Simulation summary

## YCu$_{16}$In$_8$B$_7$Se$_{32}$ in P$\bar{4}$, temperature: 300, mass of: Y, mass: 10.8
Boltzmann equation in r2SCAN, with Y's mass set to 10.8 results
κ$_l$,avg (300 K, BTE, r2SCAN, mass of one element modified): 1.01 W/(m K)
maximum directional κ$_L$ at room temperature from the r2SCAN phonon Boltzmann transport equation with one element's mass modified: 1.05 W/(m K)
r2SCAN BTE phonon thermal conductivity κ$_{ph}$ in the direction of poorest heat conduction at room temperature, with one element assigned a different mass: 1.00 W/(m K)
ratio of maximum to minimum directional lattice thermal conductivity at room temperature from the Boltzmann transport equation with r2SCAN and an altered atomic mass for one element: 1.05
direction-averaged κ$_L$ at room temperature without isotope scattering (r2SCAN phonon BTE, modified atomic mass for one element): 1.03 W/(m K)
average frequency-normalised phonon broadening at room temperature from Boltzmann transport in r2SCAN with a modified mass for one element: 4.27 %